DFT results

free-standing monolayer h-BN with a single B vacancy, in a periodic sheet of 71 atoms | r2SCAN+rVV10 | largest displacement of an atom as the defect relaxes 0.33 Å